DFT results

When monoclinic IrCoGeSi [P2₁] (+1.5% uniaxial strain along [100]) is calculated with DFT (PBE), the longest distance from Ge to its first shell of neighbours is 3.019 Å and the mean transverse strain is -0.457 %.
We ran DFT (PBEsol) on orthorhombic GeSi₅ [Imm2] (+2% uniaxial strain along [001]) and found that its longest distance from Ge to its first shell of neighbours is 2.416 Å and its mean transverse strain is -0.544 %.
When monoclinic ordered Sn₀.₂₅Ge₀.₇₅Te [Cm] (-1.2% biaxial strain in the (001) plane) is calculated with DFT (PBEsol), the longest distance from Ge to its first shell of neighbours is 3.113 Å and the strain normal to the (001) plane is 2.076 %.
We ran DFT (PBEsol) on monoclinic ordered Li₂Mg₀.₅Zn₀.₅Si₀.₅Ge₀.₅O₄ [Pm] (at 6 GPa) and found that its longest distance from Ge to its first shell of neighbours is 1.764 Å and its change in volume is -5.696 %.
When orthorhombic ordered Sn₀.₂₅Ge₀.₇₅O₂ [Cmmm] (+1.2% uniaxial strain along [010]) is calculated with DFT (PBEsol), the longest distance from Ge to its first shell of neighbours is 1.992 Å and the mean transverse strain is -0.106 %.
When monoclinic SnPbGe₂Si₁₆ [Pm] (+3% biaxial strain in the (001) plane) is calculated with DFT (PBE), the longest distance from Ge to its first shell of neighbours is 2.484 Å and the strain normal to the (001) plane is -1.070 %.
When Ti3MoSi3Ge [Pm] (-2% uniaxial strain along [100]) is calculated with DFT (r2SCAN), the longest distance from Ge to its first shell of neighbours is 2.898 Å and the mean transverse strain is 0.455 %.
When monoclinic IrNiGeSi [Pm] (-0.75% biaxial strain in the (001) plane) is calculated with DFT (PBEsol), the longest distance from Ge to its first shell of neighbours is 2.774 Å and the strain normal to the (001) plane is 0.821 %.
We ran DFT (PBEsol) on Pb4C3Ge [Amm2] (+1% uniaxial strain along [001]) and found that its longest distance from Ge to its first shell of neighbours is 2.607 Å and its mean transverse strain is -0.330 %.
We ran DFT (r2SCAN) on orthorhombic ordered W₀.₅Mo₀.₅GeSi [Amm2] and found that its longest distance from Ge to its first shell of neighbours is 2.722 Å.
We ran rev-vdW-DF2 on Ge4SSe3 [Pmm2] (at 3 GPa) and found that its longest distance from Ge to its first shell of neighbours is 2.784 Å and its change in volume is -6.974 %.
When Ge2BiSb3Te8 [Pm] (+1% biaxial strain in the (001) plane) is calculated with rev-vdW-DF2, the longest distance from Ge to its first shell of neighbours is 2.889 Å and the strain normal to the (001) plane is -1.083 %.
We ran DFT (PBEsol) on monoclinic Ge₂Sb₂Te₅ [Cm] (-2.4% uniaxial strain along [010]) and found that its longest distance from Ge to its first shell of neighbours is 3.184 Å and its mean transverse strain is 0.169 %.
When monoclinic ordered TiNbSi₁.₂₅Ge₀.₇₅ [Pm] (+0.75% uniaxial strain along [100]) is calculated with DFT (PBEsol), the longest distance from Ge to its first shell of neighbours is 3.099 Å and the mean transverse strain is -0.303 %.
We ran DFT (PBE) on orthorhombic HfNbGe₄ [F222] (-1.5% biaxial strain in the (001) plane) and found that its longest distance from Ge to its first shell of neighbours is 3.408 Å and its strain normal to the (001) plane is 0.817 %.
When monoclinic Mn₂GeMoO₇ [Cm] (-1% biaxial strain in the (001) plane) is calculated with DFT (PBEsol), the longest distance from Ge to its first shell of neighbours is 1.784 Å and the strain normal to the (001) plane is 1.070 %.
When orthorhombic GeO₂ [Pccn] (+4.5% biaxial strain in the (001) plane) is calculated with DFT (r2SCAN), the longest distance from Ge to its first shell of neighbours is 1.764 Å and the strain normal to the (001) plane is -5.398 %.
When Na2In2GeS6 [Cc] (-0.8% uniaxial strain along [001]) is calculated with DFT (PBEsol), the longest distance from Ge to its first shell of neighbours is 2.242 Å and the mean transverse strain is 0.203 %.
We ran DFT (PBE) on Zn2GeSiN4 [P21] (-3% uniaxial strain along [100]) and found that its longest distance from Ge to its first shell of neighbours is 1.868 Å and its mean transverse strain is 0.748 %.
When orthorhombic Cu₂GeSe₃ (-1% biaxial strain in the (001) plane) is calculated with DFT (r2SCAN), the longest distance from Ge to its first shell of neighbours is 2.499 Å and the strain normal to the (001) plane is 1.238 %.
We ran DFT (PBEsol) on Pd2Ni2SiGe3 [Pm] (-1.5% biaxial strain in the (001) plane) and found that its longest distance from Ge to its first shell of neighbours is 2.804 Å and its strain normal to the (001) plane is 1.813 %.
We ran DFT (PBEsol) on Sn3GeO8 [Pmmm] and found that its longest distance from Ge to its first shell of neighbours is 1.985 Å.
We ran rev-vdW-DF2 on Sn3GeO4 [Cm] (at 4 GPa) and found that its longest distance from Ge to its first shell of neighbours is 1.947 Å and its change in volume is -9.866 %.
We ran DFT (r2SCAN) on orthorhombic RuGe₂ [Cmce] (+1% biaxial strain in the (001) plane) and found that its longest distance from Ge to its first shell of neighbours is 3.091 Å and its strain normal to the (001) plane is -1.363 %.